Simulation summary

At the DFT-r2SCAN level, Sc8Ru3Rh4 (Pm-3m) shows a formation enthalpy of -0.81 eV/atom.